Computed values

LuScCl6 [R3]
functional: PET-OMat-S+D3(BJ) (machine-learned potential)
elastic constant C44: 4.78 GPa

wurtzite indium monoarsenide
functional: PET-OMat-S (machine-learned potential)
elastic constant C44: 21.41 GPa

ordered Sn0.25Si0.75 [P-4m2]
functional: MACE-MPA-0 (machine-learned potential)
elastic constant C44: 37.12 GPa

MgBeSe2 [P63mc]
functional: PET-MAD-S 1.6 (machine-learned potential)
elastic constant C44: 20.49 GPa

PbSnS2 [P4/mmm], lattice fixed to that of PbSnSe2
functional: PW91
elastic constant C44: 21.04 GPa
Poisson's ratio (Hill average): 0.204
longitudinal speed of sound in a polycrystal: 3.477 km/s
transverse speed of sound in a polycrystal: 2.119 km/s
elastic Debye temperature: 227.2 K

Pd2Zn3 [P4/mmm]
functional: PET-OMat-S (machine-learned potential)
elastic constant C44: 60.93 GPa
Poisson's ratio (Hill average): 0.364
longitudinal speed of sound in a polycrystal: 4.143 km/s
transverse speed of sound in a polycrystal: 1.917 km/s
elastic Debye temperature: 263.1 K

Nb5CN4 [P-6m2]
functional: MACE-MPA-0 (machine-learned potential)
elastic constant C44: 99.77 GPa

Pb2ZrHfO6 [P4/mmm], lattice fixed to that of Pb2ZrTiO6
functional: MACE-MPA-0 (machine-learned potential)
elastic constant C44: 66.87 GPa
Poisson's ratio (Hill average): 0.315
longitudinal speed of sound in a polycrystal: 5.967 km/s
transverse speed of sound in a polycrystal: 3.100 km/s
elastic Debye temperature: 431.7 K

α-trisilicon tetranitride
functional: PET-OMAD-S (machine-learned potential)
elastic constant C44: 113.5 GPa

ZrVCN [P4/mmm], lattice fixed to that of ZrNbCN
functional: MACE-MPA-0 (machine-learned potential)
elastic constant C44: 117.4 GPa
Poisson's ratio (Hill average): 0.208
longitudinal speed of sound in a polycrystal: 7.604 km/s
transverse speed of sound in a polycrystal: 4.615 km/s
elastic Debye temperature: 667.5 K

zinc tin trioxide [R32]
functional: MACE-MPA-0 (machine-learned potential)
elastic constant C44: 46.29 GPa
Poisson's ratio (Hill average): 0.357
longitudinal speed of sound in a polycrystal: 5.859 km/s
transverse speed of sound in a polycrystal: 2.765 km/s
elastic Debye temperature: 406.5 K

BaZrAu4Al4 [P4mm]
functional: MACE-MPA-0 (machine-learned potential)
elastic constant C44: 28.80 GPa
Poisson's ratio (Hill average): 0.367
longitudinal speed of sound in a polycrystal: 3.502 km/s
transverse speed of sound in a polycrystal: 1.606 km/s
elastic Debye temperature: 196.1 K

ordered Al0.2Sc0.8N [I4/m]
functional: PET-OMat-S (machine-learned potential)
elastic constant C44: 164.7 GPa
Poisson's ratio (Hill average): 0.207
longitudinal speed of sound in a polycrystal: 9.733 km/s
transverse speed of sound in a polycrystal: 5.917 km/s
elastic Debye temperature: 875.1 K

cupric sulfide [F-43m]
functional: PBEsol
elastic constant C44: 23.96 GPa
Poisson's ratio (Hill average): 0.424
longitudinal speed of sound in a polycrystal: 4.998 km/s
transverse speed of sound in a polycrystal: 1.813 km/s
elastic Debye temperature: 239.1 K

A-type lutetium(III) oxide [P-3m1]
functional: MACE-MPA-0 (machine-learned potential)
elastic constant C44: 89.21 GPa

Fe [Fm-3m]
functional: r²SCAN+rVV10
remark: doubtful
elastic constant C44: 273.9 GPa
Poisson's ratio (Hill average): 0.256
longitudinal speed of sound in a polycrystal: 7.816 km/s
transverse speed of sound in a polycrystal: 4.477 km/s
elastic Debye temperature: 690.4 K
experimental value: Fe (Im-3m): transverse speed of sound 3200 m/s; Fe (bcc, Im-3m): Poisson's ratio 0.293, longitudinal speed of sound 5800 m/s, or 5.8 km/s; Fe (α, Im-3m): Debye temperature 464 K